MACE-MPA-0 (machine-learned potential) predicts that CoMo2 in Fmmm has a volume of 13.9 Å³ per atom.